Au2TiZn (Fm-3m) was studied in r²SCAN, where its crystallographic density D_x equals 12.99 g/cm^3, its mean nearest-neighbour distance equals 2.761 Å, its lattice parameter along the a axis equals 6.376 Å and its mean Au-site bond distance (CN = 12) equals 2.903 Å.

Within MACE-MPA-0 (machine-learned potential), GaIn2N4Sc (Cm) (+2% (100) biaxial strain, out-of-plane dimension fixed) is found to have a lowest Γ-point phonon frequency excluding acoustic modes (imaginary reported as negative) of -43.86 cm⁻¹.

MgRh2Si (Fm-3m) was studied in GGA-PBEsol, where its electronic density of states near the Fermi level (within about 0.2 eV) equals 0.343 states/eV per atom, its ⟨v_F⟩ equals 4.431 10⁵ m/s, its direction-averaged Drude plasma frequency equals 4.622 eV and its orientation-averaged ρλ product equals 17.29 10⁻¹⁶ Ω m².

BaCd2SrZn2 (P-3m1) was studied in HSE, where its heat of formation equals -0.25 eV per atom.

WNi2 (P6/mmm) was studied in HSE, where its electronic density of states near the Fermi level (within about 0.2 eV) equals 0.442 states/eV per atom and its ⟨v_F⟩ equals 7.563 10⁵ m/s.

Experimentally, Ta2Si (I4/mcm) has a = 6.157 Å (tetragonal) and a density of 13.554 g/cm³ (X-ray). ditantalum silicide (Ta2Si) (I4/mcm) was studied in r²SCAN, where its lattice parameter along the a axis equals 6.172 Å, its c equals 5.044 Å, its crystallographic density D_x equals 13.48 g/cm^3, its mean nearest-neighbour distance equals 2.595 Å, its shortest Si–neighbor distance in the first coordination shell equals 2.522 Å and its largest Si–ligand distance in the first coordination shell equals 2.631 Å.

YSc2In2N5 (Cm) (+4.5% biaxial strain in the (001) plane) was studied in HSE, where its computed bandgap equals 2.41 eV.

Within AM05, F3KLi2 (Immm) is found to have a volume per atom of 11.8 A^3/atom.